Simulation summary

## Ti-doped polar orthorhombic ZrO2 (Pca2₁) with Ti on 6.25% of cation sites, biaxially strained (+2%) (001) film, one Zr30Ti2O64 special quasi-random supercell, monodomain state, direction 1 the long axis and direction 3 the polar axis, with P measured from fluorite
r2SCAN meta-GGA results
remark: not checked against measurements
elastic constant C44: 76 GPa
elastic constant C55: 36 GPa
elastic constant C66: 80 GPa